{"compound": "bare TiN(100) surface", "system": "reaction RuCpEt(CO)2 → Ru(C5H5)(CO)2* + Et* (RuCpEt(CO)2 = dicarbonyl(cyclopentadienyl)(ethyl)ruthenium) at a full inhibitor layer of butanethiol (bound by BuSH → C4H9S* + ½ H2; 5.6 per nm²), surface cell area 1.78 nm², p = 10 Pa", "method": "transition-state theory on r2SCAN+rVV10", "remark": "not checked against measurements; from a constrained structure, not a true saddle; its electronic state is in doubt; the reference layer relaxed to a lower form; with estimated vibrations", "log10 A (s⁻¹), reaction from the adsorbed state, 250 °C": 13.7, "log10[k(250 °C)/s⁻¹] for the adsorbed precursor state reacting": -39.0}